DFT results

Crystal  Space group  Theory  Result
O₆PtSr₂Zr  Fm3̄m, cubic  r2SCAN meta-GGA  highest-frequency O NQR line 1.83 MHz
Al₂BaMgZn₂  P3̄m1, trigonal  r2SCAN meta-GGA  highest-frequency Al NQR line 2.14 MHz
AgCl₆Fr₂In  Fm3̄m, cubic  r2SCAN+rVV10  highest-frequency Cl NQR line 14.2 MHz
CaCu3Ga2Ta2O12  Pn-3  r2SCAN+U  highest-frequency Ta NQR line 72.1 MHz; principal EFG component V_zz at the O site -4.38 ×10²¹ V/m²; η_Q(O) 0.57; size of the O NMR quadrupolar coupling C_Q 2.71 MHz; highest-frequency O NQR line 0.770 MHz